First-principles data

PtAu₂Ga₆ in Immm, orthorhombic
functional: r2SCAN
remark: metallic, and in good metals electrons carry most of the heat
K/μ: 4.68
longitudinal sound velocity v_L: 3.39 km s⁻¹
transverse speed of sound: 1.38 km s⁻¹
mean sound velocity v_m: 1.56 km s⁻¹
Debye temperature: 176 K
minimum lattice thermal conductivity: 0.49 W/(m K)

RhPt₃Ge₄ in Pm, monoclinic
functional: r2SCAN
remark: metallic, and in good metals electrons carry most of the heat
K/μ: 2.38
longitudinal sound velocity v_L: 4.55 km s⁻¹
transverse speed of sound: 2.36 km s⁻¹
mean sound velocity v_m: 2.64 km s⁻¹
Debye temperature: 312 K
minimum lattice thermal conductivity: 0.81 W/(m K)

CaSc₂Ru in P4/mmm, tetragonal
functional: r2SCAN
remark: metallic, and in good metals electrons carry most of the heat
K/μ: 1.92
longitudinal sound velocity v_L: 4.96 km s⁻¹
transverse speed of sound: 2.75 km s⁻¹
mean sound velocity v_m: 3.07 km s⁻¹
Debye temperature: 316 K
minimum lattice thermal conductivity: 0.70 W/(m K)

Ti3Ta2Nb3 in Immm
functional: r2SCAN
remark: metallic, and in good metals electrons carry most of the heat
K/μ: 6.75
longitudinal sound velocity v_L: 4.14 km s⁻¹
transverse speed of sound: 1.46 km s⁻¹
mean sound velocity v_m: 1.66 km s⁻¹
Debye temperature: 189 K
minimum lattice thermal conductivity: 0.58 W/(m K)

La₃Sc in Pm-3m, cubic
functional: r2SCAN
remark: metallic, and in good metals electrons carry most of the heat
K/μ: 1.57
longitudinal sound velocity v_L: 3.15 km s⁻¹
transverse speed of sound: 1.85 km s⁻¹
mean sound velocity v_m: 2.05 km s⁻¹
Debye temperature: 189 K
minimum lattice thermal conductivity: 0.36 W/(m K)

TeS in P1, triclinic
functional: r2SCAN+rVV10
K/μ: 1.80
longitudinal sound velocity v_L: 2.79 km s⁻¹
transverse speed of sound: 1.57 km s⁻¹
mean sound velocity v_m: 1.75 km s⁻¹
Debye temperature: 170 K
minimum lattice thermal conductivity: 0.35 W/(m K)

Ca₂Ir₄ZnGe₃ in P-4m2, tetragonal
functional: r2SCAN
remark: metallic, and in good metals electrons carry most of the heat
K/μ: 3.12
longitudinal sound velocity v_L: 4.47 km s⁻¹
transverse speed of sound: 2.12 km s⁻¹
mean sound velocity v_m: 2.38 km s⁻¹
Debye temperature: 271 K
minimum lattice thermal conductivity: 0.71 W/(m K)

MgIn₂Se₂S₂ in R-3m, rhombohedral
functional: r2SCAN+rVV10
K/μ: 2.12
longitudinal sound velocity v_L: 3.59 km s⁻¹
transverse speed of sound: 1.94 km s⁻¹
mean sound velocity v_m: 2.16 km s⁻¹
Debye temperature: 219 K
minimum lattice thermal conductivity: 0.48 W/(m K)

ordered Mg₀.₇₅Zn₀.₂₅ in Cmcm, orthorhombic
functional: r2SCAN
remark: metallic, and in good metals electrons carry most of the heat
K/μ: 1.71
longitudinal sound velocity v_L: 5.39 km s⁻¹
transverse speed of sound: 3.09 km s⁻¹
mean sound velocity v_m: 3.43 km s⁻¹
Debye temperature: 377 K
minimum lattice thermal conductivity: 0.87 W/(m K)

La₃Co₂In₄ in P-6, hexagonal
functional: r2SCAN
remark: metallic, and in good metals electrons carry most of the heat
K/μ: 2.02
longitudinal sound velocity v_L: 3.72 km s⁻¹
transverse speed of sound: 2.03 km s⁻¹
mean sound velocity v_m: 2.27 km s⁻¹
Debye temperature: 232 K
minimum lattice thermal conductivity: 0.51 W/(m K)

La₆PdSn₂ in P-62m, hexagonal
functional: r2SCAN
remark: metallic, and in good metals electrons carry most of the heat
K/μ: 2.35
longitudinal sound velocity v_L: 3.27 km s⁻¹
transverse speed of sound: 1.71 km s⁻¹
mean sound velocity v_m: 1.91 km s⁻¹
Debye temperature: 178 K
minimum lattice thermal conductivity: 0.37 W/(m K)

Ba₅Ru₂O₉Br₂ in P6₃/mmc, hexagonal
functional: r2SCAN
K/μ: 2.20
longitudinal sound velocity v_L: 3.99 km s⁻¹
transverse speed of sound: 2.12 km s⁻¹
mean sound velocity v_m: 2.37 km s⁻¹
Debye temperature: 255 K
minimum lattice thermal conductivity: 0.60 W/(m K)

La2Mg3Zn2 in C2/m
functional: r2SCAN
remark: metallic, and in good metals electrons carry most of the heat
K/μ: 2.39
longitudinal sound velocity v_L: 3.91 km s⁻¹
transverse speed of sound: 2.03 km s⁻¹
mean sound velocity v_m: 2.27 km s⁻¹
Debye temperature: 230 K
minimum lattice thermal conductivity: 0.51 W/(m K)

SrAg in Cmcm
functional: r2SCAN
remark: metallic, and in good metals electrons carry most of the heat
K/μ: 2.07
longitudinal sound velocity v_L: 3.11 km s⁻¹
transverse speed of sound: 1.69 km s⁻¹
mean sound velocity v_m: 1.88 km s⁻¹
Debye temperature: 177 K
minimum lattice thermal conductivity: 0.36 W/(m K)

V₄Zn₂CN in P-3m1, trigonal
functional: r2SCAN
remark: metallic, and in good metals electrons carry most of the heat
K/μ: 1.45
longitudinal sound velocity v_L: 7.16 km s⁻¹
transverse speed of sound: 4.30 km s⁻¹
mean sound velocity v_m: 4.75 km s⁻¹
Debye temperature: 623 K
minimum lattice thermal conductivity: 1.7 W/(m K)

Y₁₀FeCd₃ in P6₃/mmc, hexagonal
functional: r2SCAN
remark: metallic, and in good metals electrons carry most of the heat
K/μ: 1.93
longitudinal sound velocity v_L: 3.97 km s⁻¹
transverse speed of sound: 2.20 km s⁻¹
mean sound velocity v_m: 2.45 km s⁻¹
Debye temperature: 240 K
minimum lattice thermal conductivity: 0.50 W/(m K)